First-principles data

| Crystal | Symmetry | Case | Functional | Remark | Result |
|---|---|---|---|---|---|
| Sr4Ru3O12 | R-3 | (0001) surface | RPBE | on (0001), next to O and Sr | E$_a$(H$_2$(g) dissociative adsorption, RPBE) 0.82 eV; RPBE transition-state energy for H$_2$ dissociation 0.82 eV |
| Rh5IrAs3 | I-4m2 | (103) surface | RPBE | on the Rh2Ir side of (103), nearest to Ir | E$_a$(H$_2$(g) dissociative adsorption, RPBE) 0.10 eV; RPBE transition-state energy for H$_2$ dissociation 0.10 eV |
| orthorhombic Ni6 Sb1 Sn1 (001) surface | Pmmn, No. 59 | - | RPBE | on (001), next to Ni | E$_a$(H$_2$(g) dissociative adsorption, RPBE) 0.10 eV; activation barrier E$_a$ for H$_2$(ads) dissociation calculated with the RPBE functional 0.21 eV; RPBE transition-state energy for H$_2$ dissociation 0.10 eV; RPBE dissociative adsorption energy of H$_2$ (adjacent fragments) -0.81 eV |
| orthorhombic Ge2 Ni1 Y1 (131) surface | Cmcm, No. 63 | - | RPBE | on (131), next to Ni | E$_a$(H$_2$(g) dissociative adsorption, RPBE) 0.24 eV; activation barrier E$_a$ for H$_2$(ads) dissociation calculated with the RPBE functional 0.36 eV; RPBE transition-state energy for H$_2$ dissociation 0.24 eV |